First-principles data

DFT-r2SCAN predicts that In3Al2NP4 in #160 has a heat of formation of -0.4 eV per atom.

r2SCAN+D3(BJ) gives Zn3InGaSe6 in #160 (remark: doubtful: the cells may differ in a second way, such as a distortion that only some of them made, so their differences needn't come from the stated change) a heat of formation of -0.7 eV per atom.

DFT-r2SCAN gives Sc4IrPd3 in #123 a heat of formation of -1.0 eV per atom.

DFT-r2SCAN gives TiMo2Zr6N3 in #12 a heat of formation of -0.9 eV per atom.

r2SCAN+D3(BJ)-ATM+SOC gives AcRhH6 in #166 a heat of formation of -0.6 eV per atom.

DFT-r2SCAN predicts that AgBi3S6 in #2 has a heat of formation of -0.3 eV per atom.

DFT-r2SCAN predicts that MgCu2GeSe4 in #121 has a heat of formation of -0.6 eV per atom.

OFR2 gives Sr6HfO8 in #225 a heat of formation of -3.0 eV per atom.

DFT-PBEsol predicts that Ru3Pd3Ge2Si in #38 has a heat of formation of -0.3 eV per atom.

PET-OMat-S (machine-learned potential) gives ordered MgAs0.5P1.5 in #5 a heat of formation of -0.4 eV per atom.

GAM gives MoPtNi2 in #139 a heat of formation of 0.0 eV per atom.

vdW-DF3-opt2 predicts that ordered In0.2Ga0.8As0.8Sb0.2 in #160 (remark: doubtful: it includes the strain energy of another functional's geometry) has a heat of formation of -0.2 eV per atom.